rev-vdW-DF2//r2SCAN+rVV10 run on otherwise clean Si(001)-2×1, reaction SiH2Cl* → SiH2* + Cl* (decomposition of an adsorbed fragment; the group's Cl moves to a surface Si atom that is three or more bonds from its site, and its Si atom bonds to a surface Si atom that is two bonds from its site) at the two atoms of one dimer (Si-SiH2Cl and Si-Cl), 2.36 nm² cell (remark: not checked against measurements; a state with two lone dangling bonds may have a lower, spin-polarized form; the reference surface relaxed to a lower form) finished: reaction energy = -0.29 eV
r2SCAN on r2SCAN+rVV10 geometries run on distorted, bare (100) slab of cubic TaN, B atom (bonded to 4 H and B; one of 2 alike) of intact adsorbed B2H6, coverage 0.65 per nm² (remark: the thin slab distorts; the surface is metastable, as it has a lower form; at best metastable, as a reacted form is lower) finished: Bader charge of B (ground state) = 1.76 e, Bader charge of B (with the core hole, counting its charge) = -0.30 e, adsorbate's gain of Bader electrons with the core hole (which overstates the charge transfer) = 1.07
BEEF-vdW on rev-vdW-DF2 geometries run on bare RuAl(110), ordered monolayer of the carboxylic acid C7H5F9O2 (R-COOH → RCOO* + ½ H2, R = 1H,1H,2H,2H-perfluorohexyl), 3.19 molecules per nm², 2 per cell (remark: this kind of calculation missed its lab check; r2SCAN+rVV10's magnetism here may be an artefact; such changes were mostly too negative) finished: change in work function on coating = 0.98 eV
DD-PBE0 on HSE06 geometries run on monoclinic HfO2 [P21/c], Nb on Hf's site next to interstitial O, charge -2, spin 1/2, about C1 symmetry, nucleus: Nb with 8 O at 2.03 to 2.37 Å, part of the defect and with the most spin (remark: not checked against measurements) finished: quadrupole coupling eQVzz/h of ⁹³Nb = 79.2 MHz
ωB97M-V/C-PCM//B3LYP-D4 run on Si–Si bond rupture in aqueous medium with OH⁻ as the etching species (silicon represented by the cluster Si(OH)₃–SiF₃), 3 further explicit waters, etchant at 1 mol/L, an alternative to the lowest path found, associative path (remark: this method missed its lab check) finished: Gibbs energy barrier at 25 °C (largest rise from the reactants or any minimum reached first) = 78.9 kJ/mol
r2SCAN on r2SCAN+rVV10 geometries run on Si0.5Ge0.5(100), with OH on each dimer's Si and H on its Ge, on alternate sides of the row, C atom (in CO; bonded to O, and to Si and Ge of the surface) of reacted CO (inserted into a surface Ge-Si bond), coverage 0.82 per nm² (remark: one random arrangement of the alloy; other products may be lower; less sure, as electrons probably drifted into a level that the hole pulls down) finished: Bader charge of C (with the core hole, counting its charge) = -0.46 e, adsorbate's gain of Bader electrons with the core hole (which overstates the charge transfer) = 0.91
TASK on r2SCAN+rVV10 geometries run on shorted MIM capacitor with a monoclinic (P21/c) Hf₀.₅Zr₀.₅O₂(001) dielectric and Rh(110) electrodes, 8 cation planes thick, ordered alloy, clamped to the polar phase's lattice, twofold axis a along the polar phase's long axis, fcc Rh strained to fit the film, abrupt single-domain model (remark: not checked against measurements) finished: out-of-plane electric field in the film (magnitude) = 0.2 MV/cm
rev-vdW-DF2 run on surface reaction SiH₃N(CH₃)₂* → N(CH₃)₂* + SiH₃* over Si-terminated C54-phase TiSi₂(111) pre-covered by 8.8 Br atoms per square nanometre, 1.36 nm² cell (remark: this method missed its lab check on clean surfaces' barriers; the layer has a lower arrangement that the search missed; the surface itself rearranges; the layer rearranges into a higher form than its reference, and a lower one may exist; the search may have missed a lower arrangement of the layer; may include a further rebuilding of the surface; the layer is metastable; only an estimate, as no saddle converged) finished: energy of the transition state relative to the gas-phase reactant = 1.54 eV
binary-encounter-Bethe (BEB) theory on G0W0 levels//ωB97X-D3(BJ) run on gaseous MoOClI, name: chloroiodooxomolybdenum (remark: not checked against measurements) finished: peak total electron-impact ionization cross section = 14.8 Å², electron energy at the peak of the ionization cross section = 68 eV
harmonic transition-state theory on r2SCAN+rVV10//rev-vdW-DF2 run on dissociation of adsorbed N2H4 into adsorbed NH2NH and H on C6H6-precovered Mo(321) (1.2 C6H6 per nm²), 1.67 nm² cell (remark: the same calculation in rev-vdW-DF2 missed its lab check on clean surfaces' barriers; any barrier to entering the layer is left out) finished: log10 of the reaction probability per collision from the gas (300 °C, if the layer doesn't block it) = 0.0
TASK run on an O vacancy with added N near the interface of amorphous HfO2 on amorphous In2O3, 1.3 Å into the amorphous In2O3 from interface 1 (remark: one site in one model; the glass itself may hold the carrier; the passivant doesn't stay bonded at the defect; the defect moves or rebonds away from this site; includes a wider rearrangement of the stack; an unsure charge correction; the same calculation in HSE06 missed its lab check) finished: transition level above valence band of amorphous In2O3 (+5/+4) = 0.93 eV
ωB97M-V/SMD//B3LYP-D4 run on the first intermediate in the aqueous cleavage of the Si-Si bond of SiH3-SiH3 (a cluster model of silicon) by HF2⁻, 2 further explicit waters, etchant at 1 mol/L, associative path; at this point: adduct finished: Si-Si Wiberg bond order (bond to the leaving group) = 0.98, intrinsic atomic orbital charge on the central Si = 0.53 e, intrinsic atomic orbital charge on the leaving Si = 0.34 e, Si-F Wiberg bond order (new bond) = 0.24
HSE06 on r2SCAN geometries run on extra Ga atom in amorphous SiOₓ with x = 1.75, charge +1, Fermi level at mid-gap, mean over cells' lowest sites (remark: not checked against measurements; the glass is a bond-switching model) finished: solution energy (against a free Ga atom) = -1.07 eV
G0W0@ωB97X-D3(BJ)//ωB97X-D3(BJ) run on gaseous As(CF3)2, name: bis(trifluoromethyl)arsenic (remark: not checked against measurements) finished: binding energy of occupied level 7 (counted from the highest, with levels of like energy grouped) = 16.3 eV, binding energy of occupied level 8 (counted from the highest, with levels of like energy grouped) = 17.2 eV, binding energy of occupied level 9 (counted from the highest, with levels of like energy grouped) = 17.2 eV, binding energy of occupied level 10 (counted from the highest, with levels of like energy grouped) = 17.7 eV, binding energy of occupied level 11 (counted from the highest, with levels of like energy grouped) = 19.7 eV, binding energy of occupied level 12 (counted from the highest, with levels of like energy grouped) = 20.5 eV
r2SCAN meta-GGA run on an O vacancy near the interface of SiO2 on the polar faces of Al0.25Ga0.75N, 1.4 Å into the amorphous SiO2 from interface 1, the metal face, (0001), of Al0.25Ga0.75N against SiO2, at a site bonded to 1 Ga + 2 Si (remark: one site in one model; includes a wider rearrangement of the stack; not converged with the cell's size; the same calculation in HSE06 missed its lab check) finished: transition level above valence band of Al0.25Ga0.75N (+2/0) = 2.18 eV, transition level above valence band of Al0.25Ga0.75N (0/-2) = 2.71 eV
r2SCAN+rVV10 run on HCl/β-Ga₂O₃(010) (reconstructed, initially bare, HCl coverage 10.2 nm⁻²), 1.37 nm² cell (remark: a rebuilt layer, which a real surface needn't reach) finished: mean Cl-Ga bond length (added Cl bonded to 1 Ga) = 2.190 Å
PBEsol (partly with r2SCAN force constants) + T-matrix and Boltzmann transport run on cubic gallium(III) arsenide, phosphorus interstitial, charge -1, no free-carrier scattering (remark: the same calculation in r2SCAN missed its lab check on dopants that give free carriers; the defect's scattering is probably a little low; from a small supercell, whose images affect the defect strongly) finished: lattice thermal conductivity at 300 K (1e17 defects/cm³) = 35.8 W/(m K), lattice thermal conductivity at 300 K (1e18 defects/cm³) = 34.9 W/(m K), lattice thermal conductivity at 300 K (1e19 defects/cm³) = 29.0 W/(m K), lattice thermal conductivity at 300 K (1e20 defects/cm³) = 16.0 W/(m K), lattice thermal conductivity at 300 K (1e21 defects/cm³) = 5.90 W/(m K)
HSE06 hybrid DFT run on nitrided SiO2 on 4H-SiC(11-20), C atom (bonded to 1 H at 1.11 Å and 3 Si at 1.92 to 1.93 Å; bonded to the added H; 2.3 Å into the 4H-SiC from the interface) at interstitial H (charge +1; 3.3 Å into the 4H-SiC from the interface) in a stack (remark: one small model of the interface) finished: intrinsic-atomic-orbital (IAO) charge of C (ground state) = -1.07 e
r2SCAN meta-GGA run on rutile magnesium fluoride, gold interstitial (remark: the guest may have taken a host atom's site) finished: distance from the Au atom to its nearest neighbour, F (charge +3) = 1.90 Å, distance from the Au atom to its nearest neighbour, F (charge +2) = 2.02 Å
PBEsol at r2SCAN's lattice run on IGZO (InGaZnO₄) [P2/m], lithium at the zinc position, Ga and Zn ordered in rows, charge -1, Cs symmetry finished: mean distance from Li to 4 O neighbours (for the defect's Li) = 1.980 Å
DD-r2SCAN run on bixbyite In2O3 [Ia-3], Sn on In's site next to a vacancy of In, on the In site with 6 O neighbours at a mean 2.18 Å and the In site with 6 O neighbours at a mean 2.19 Å, net spin 1 μB at charge -1 and 0 μB at charge -2, in a metastable form at charge -2 (remark: one charge is never the lowest (negative U); the host also self-traps holes; from an extrapolated curve; such barriers missed their lab check, and real ones can be far lower) finished: classical capture barrier from the configuration-coordinate curves (hole capture at charge -2) = 0.43 eV
DFT (PBEsol) run on polar orthorhombic (Pca21) Hf0.25Zr0.75O2 with Sr on 3.12% of the cation sites and compensating vacancies on 1.56% of the O sites, stress-free, one quasi-random Zr24Hf7SrO63 cell, lowest unconstrained path found for polarization reversal in 32 formula units (remark: not checked against measurements) finished: switching barrier = 32.2 meV per formula unit
LC-ωPBE-D3(BJ)/SMD//B3LYP-D4 with no outer waters and a literature proton hydration energy run on aqueous deprotonation reaction [Au(C₃H₄N₂)(H₂O)]⁺ → [Au(C₃H₄N₂)(OH)] + H⁺, ligand, in any protonation state: pyrazole (remark: the same calculation in ωB97M-V/SMD missed its lab check; the method's mean absolute error on like measurements is 4.1 log units) finished: pKa at 25 °C = 5.2
r2SCAN meta-GGA run on amorphous In-Ga-Zn-O (In:Ga:Zn = 2:3:1), Ga atom (bonded to 4 O; 3.58 Å from the defect) at interstitial H (charge -1; as a hydroxyl; nearest metals Ga at 2.4 Å, Ga at 2.8 Å, Zn at 2.8 Å, In at 2.9 Å and In at 3.1 Å) (remark: such values missed their lab check; a learned potential made the glass; it may ionize in a larger cell; metals trap two of the electrons, and in HSE06 such forms are almost never as stable as charge +1; includes a lasting rearrangement of the glass) finished: quadrupole coupling C_Q of ⁷¹Ga = -12.8 MHz, field-gradient asymmetry η = 0.70